Simulation summary

When Rb2Se4TaTl (I-42m) is calculated with r2SCAN+D3(BJ)-ATM, the E_f is -1.12 eV per atom.